{"formula": "SmOBr", "sg": "P4/nmm", "xc": "r2SCAN and r2SCAN+rVV10", "highest polar longitudinal frequency [cm-1]": 573}
{"formula": "γ-YDS", "xc": "DFT (r2SCAN)", "highest polar longitudinal frequency [cm-1]": 1151}
{"formula": "B6CrO18ScSr6", "sg": "R-3, rhombohedral", "xc": "r2SCAN+U and HSE06", "highest polar longitudinal frequency [cm-1]": 1349}
{"formula": "C4H7N8NaO3", "sg": "P-1, triclinic", "xc": "r2SCAN and r2SCAN+rVV10", "highest polar longitudinal frequency [cm-1]": 3771}
{"formula": "KSbO3", "sg": "R-3", "xc": "DFT (r2SCAN)", "highest polar longitudinal frequency [cm-1]": 671}
{"formula": "molybdic oxide-II", "sg": "P2_1/m, monoclinic", "xc": "r2SCAN and r2SCAN+rVV10", "highest polar longitudinal frequency [cm-1]": 1061}
{"formula": "zinc-blende BeS", "sg": "F-43m", "xc": "DFT (r2SCAN)", "highest polar longitudinal frequency [cm-1]": 674}
{"formula": "ZnSnVF6", "sg": "P-31c", "xc": "r2SCAN+U and HSE06", "highest polar longitudinal frequency [cm-1]": 481}
{"formula": "stannite Cu2GeHgS4", "xc": "DFT (r2SCAN)", "highest polar longitudinal frequency [cm-1]": 381}
{"formula": "ordered CdSe0.5S0.5", "sg": "P3m1, trigonal", "xc": "r2SCAN and r2SCAN+rVV10", "highest polar longitudinal frequency [cm-1]": 293}
{"formula": "Fe2SiO4 (ferrous orthosilicate)", "sg": "R-3, rhombohedral", "xc": "r2SCAN+U and HSE06", "highest polar longitudinal frequency [cm-1]": 959}
{"formula": "Co2V2O5(SeO3)2", "sg": "P21/m", "xc": "r2SCAN+U and HSE06", "highest polar longitudinal frequency [cm-1]": 986}
{"formula": "Ni2O8SrV2", "sg": "I4_1cd, tetragonal", "xc": "r2SCAN+U and HSE06", "highest polar longitudinal frequency [cm-1]": 925}
{"formula": "CrMn5O8", "sg": "C2/m, monoclinic", "xc": "r2SCAN+U and HSE06", "highest polar longitudinal frequency [cm-1]": 703}
{"formula": "As2Ba2O2Zn3", "sg": "I4/mmm, tetragonal", "xc": "DFT (r2SCAN)", "highest polar longitudinal frequency [cm-1]": 409}
{"formula": "CoO6Sr2Te", "sg": "P-1, triclinic", "xc": "r2SCAN+U and HSE06", "highest polar longitudinal frequency [cm-1]": 747}
{"formula": "Ag2Al2Te3Se", "sg": "C2", "xc": "r2SCAN and r2SCAN+rVV10", "highest polar longitudinal frequency [cm-1]": 354}
{"formula": "ScSnO2F", "sg": "P4mm", "xc": "DFT (r2SCAN)", "highest polar longitudinal frequency [cm-1]": 653}
{"formula": "gillardite (Cl2Cu3H6NiO6)", "xc": "r2SCAN+U and HSE06", "highest polar longitudinal frequency [cm-1]": 3526}
{"formula": "tetragonal zircon bismuth orthovanadate", "sg": "I4_1/amd, tetragonal", "xc": "DFT (r2SCAN)", "highest polar longitudinal frequency [cm-1]": 928}
{"formula": "F7LaSr2", "sg": "P3m1, trigonal", "xc": "DFT (r2SCAN)", "highest polar longitudinal frequency [cm-1]": 447}
{"formula": "behoite (beryllium hydroxide)", "xc": "DFT (r2SCAN)", "highest polar longitudinal frequency [cm-1]": 3621}
{"formula": "CoO3V", "sg": "P-1, triclinic", "xc": "r2SCAN+U and HSE06", "highest polar longitudinal frequency [cm-1]": 824}
{"formula": "C6H12Li2O12S2", "sg": "P-1, triclinic", "xc": "r2SCAN and r2SCAN+rVV10", "highest polar longitudinal frequency [cm-1]": 3703}